{"formula": "baddeleyite-type HfO₂", "case": "Ta(Hf)-Y(Hf) pair, charge -1, spin 1/2, about C1 symmetry, nucleus: O with 3 Hf at 2.11 to 2.28 Å and 1 Ta at 2.21 Å, 2.21 Å from the atom with the most spin", "xc": "hybrid DFT (HSE06)", "isotropic hyperfine parameter a for ¹⁷O [MHz]": 0.39, "¹⁷O anisotropic HFCC A_aniso (A∥ = A_iso + 2A_aniso) [MHz]": -3.92, "Voronoi spin population of the atom [electrons]": 0.040, "net p-electron spin within the atom's projector augmented-wave sphere [electrons]": 0.008}